| Crystal | System | Functional | Remark | Bader charge on H [e] |
|---|---|---|---|---|
| one hydrogen atom at an oxygen vacancy site in amorphous InGaZnO4 with a low density of 4.75 g/cm³ | charge state 0, H bonded to Ga (1.63 Å) and Zn (1.74 Å), closest O 2.71 Å away from H | DFT-r2SCAN | a learned potential made the glass | -0.45 |